First-principles data

Task: estimate the PET-OMat-S (machine-learned potential) result for Y2AlSi3 (Imm2, no. 44).
Answer: bulk modulus B0 79 GPa

Task: estimate the hybrid DFT (HSE06) result for Hf2Ta3Pt (R-3m, no. 166).
Answer: bulk modulus B0 187 GPa

Q: What does DFT (r2SCAN) give for BaCa2Bi2 (P-3m1, no. 164)?
A: The bulk modulus B0 is 29 GPa.

Q: What does DFT-PBEsol give for Zr2Zn2GaAl (P-6m2, no. 187)?
A: The bulk modulus B0 is 120 GPa.

Task: estimate the DFT-PBEsol result for AlGa11 (Cm, no. 8).
Answer: bulk modulus B0 51 GPa

Task: estimate the DFT-PBEsol result for PdSn2 (Pnnm, no. 58).
Answer: bulk modulus B0 85 GPa

Task: estimate the DFT-PBEsol result for Ag2SnSb (R3m, no. 160).
Answer: bulk modulus B0 71 GPa

Q: What does DFT (r2SCAN) give for PbGeSi4 (Imm2, no. 44)?
A: The bulk modulus B0 is 74 GPa.

Task: estimate the DFT (LDA) result for CsRb2I3 (P-3m1, no. 164).
Answer: bulk modulus B0 18 GPa

Q: What does DFT-PBEsol give for BaEu4Mg (P4/mmm, no. 123)?
A: The bulk modulus B0 is 16 GPa.

Q: What does rVV10 give for SiBiTe3 (R-3, no. 148)?
A: The bulk modulus B0 is 26 GPa.

Task: estimate the SevenNet-l3i5 (machine-learned potential) result for Cs2AgPBr6 (Fm-3m, no. 225).
Answer: bulk modulus B0 24 GPa